Within r²SCAN shifted to the HSE06 gap + spin-orbit coupling, NaAcO2 [I41/amd] is found to have a RI (long-wavelength limit) of 1.84, an electronic dielectric constant of 3.37, a real part of the complex refractive index at 589 nm of 1.87, a long-wavelength birefringence of 0.039, a Δn at 589 nm of 0.046 and an Abbe number V_d of 31.
Within r²SCAN shifted to the HSE06 gap, LiCu2F4 [P21/m] is found to have a RI (long-wavelength limit) of 3.25, an electronic dielectric constant of 10.6, a long-wavelength birefringence of 3.165, a Δn at 589 nm of 1.555, a direct absorption onset at α = 1 μm⁻¹ of 0.68 eV and a calculated E_onset − E_g of 0.00 eV.
Y2Be2SiO7 [P-421m, no. 113] was studied in r²SCAN shifted to the HSE06 gap, where its RI (long-wavelength limit) equals 1.79, its electronic dielectric constant equals 3.21, its real part of the complex refractive index at 589 nm equals 1.81, its long-wavelength birefringence equals 0.029, its Δn at 589 nm equals 0.031 and its Abbe number V_d equals 64.
Within r²SCAN shifted to the HSE06 gap, K2EuSi4O10F [P21/m] is found to have a RI (long-wavelength limit) of 1.50, an electronic dielectric constant of 2.24, a real part of the complex refractive index at 589 nm of 1.51, a long-wavelength birefringence of 0.033, a Δn at 589 nm of 0.035 and an Abbe number V_d of 82.
Within r²SCAN+rVV10 shifted to the HSE06 gap, MgSn3Br2Cl6 [C2/m, no. 12] is found to have a RI (long-wavelength limit) of 2.15, an electronic dielectric constant of 4.62, a real part of the complex refractive index at 589 nm of 2.28, a long-wavelength birefringence of 0.172, a Δn at 589 nm of 0.243 and an Abbe number V_d of 10.
Within r²SCAN+U shifted to the HSE06 gap, manganese tris(metaphosphate) (MnP3O9) [Pccn, no. 56] is found to have a RI (long-wavelength limit) of 1.65, an electronic dielectric constant of 2.73, a real part of the complex refractive index at 589 nm of 1.68, a long-wavelength birefringence of 0.083, a Δn at 589 nm of 0.093 and an Abbe number V_d of 25.
thorium triselenide (ThSe3) [P21/m, no. 11] was studied in r²SCAN+rVV10 shifted to the HSE06 gap, where its RI (long-wavelength limit) equals 2.60, its electronic dielectric constant equals 6.76, its real part of the complex refractive index at 589 nm equals 2.79, its long-wavelength birefringence equals 0.376, its Δn at 589 nm equals 0.481 and its direct absorption onset at α = 1 μm⁻¹ equals 2.51 eV.
bismuth scandium oxide (BiScO3) [Pnma, no. 62] was studied in r²SCAN shifted to the HSE06 gap, where its RI (long-wavelength limit) equals 2.38, its electronic dielectric constant equals 5.64, its real part of the complex refractive index at 589 nm equals 2.47, its long-wavelength birefringence equals 0.050, its Δn at 589 nm equals 0.054 and its Abbe number V_d equals 21.
Within r²SCAN+rVV10 shifted to the HSE06 gap, K2Li4BiSb [Pmm2] is found to have a RI (long-wavelength limit) of 2.61, an electronic dielectric constant of 6.82, a real part of the complex refractive index at 589 nm of 3.21, a long-wavelength birefringence of 0.015, a Δn at 589 nm of 0.427 and a direct absorption onset at α = 1 μm⁻¹ of 1.71 eV.
Within r²SCAN+rVV10 shifted to the HSE06 gap, Co(SH)S [P21/m, no. 11] is found to have a RI (long-wavelength limit) of 2.95, an electronic dielectric constant of 8.73, a real part of the complex refractive index at 589 nm of 3.70, a long-wavelength birefringence of 0.283, a Δn at 589 nm of 0.695 and a direct absorption onset at α = 1 μm⁻¹ of 2.11 eV.
Within r²SCAN+rVV10 shifted to the HSE06 gap, PdNpI6 [C2/m, no. 12] is found to have a RI (long-wavelength limit) of 2.52, an electronic dielectric constant of 6.37, a real part of the complex refractive index at 589 nm of 2.98, a long-wavelength birefringence of 0.046, a Δn at 589 nm of 0.228 and a direct absorption onset at α = 1 μm⁻¹ of 1.75 eV.
K2SrGeCl6 [R3, no. 146] was studied in r²SCAN+rVV10 shifted to the HSE06 gap, where its RI (long-wavelength limit) equals 1.76, its electronic dielectric constant equals 3.09, its real part of the complex refractive index at 589 nm equals 1.80, its long-wavelength birefringence equals 0.016, its Δn at 589 nm equals 0.017 and its Abbe number V_d equals 25.
La2GeTe [R3m, no. 160] was studied in r²SCAN+rVV10 shifted to the HSE06 gap, where its RI (long-wavelength limit) equals 4.73, its electronic dielectric constant equals 22.4, its real part of the complex refractive index at 589 nm equals 3.47, its long-wavelength birefringence equals 0.691, its Δn at 589 nm equals 0.166 and its direct absorption onset at α = 1 μm⁻¹ equals 0.26 eV.
Within r²SCAN shifted to the HSE06 gap, cotunnite-type calcium dihydride is found to have a RI (long-wavelength limit) of 1.95, an electronic dielectric constant of 3.80, a real part of the complex refractive index at 589 nm of 2.02, a long-wavelength birefringence of 0.039, a Δn at 589 nm of 0.051 and an Abbe number V_d of 20.
Within r²SCAN shifted to the HSE06 gap, TmO(OH) [P21/m, no. 11] is found to have a RI (long-wavelength limit) of 1.82, an electronic dielectric constant of 3.33, a real part of the complex refractive index at 589 nm of 1.85, a long-wavelength birefringence of 0.048, a Δn at 589 nm of 0.049 and an Abbe number V_d of 55.
Within r²SCAN shifted to the HSE06 gap, CaPuF6 [Fm-3m, no. 225] is found to have a RI (long-wavelength limit) of 1.38, an electronic dielectric constant of 1.91, a real part of the complex refractive index at 589 nm of 1.39, an Abbe number V_d of 78, a direct absorption onset at α = 1 μm⁻¹ of 7.46 eV and a calculated E_onset − E_g of 3.39 eV.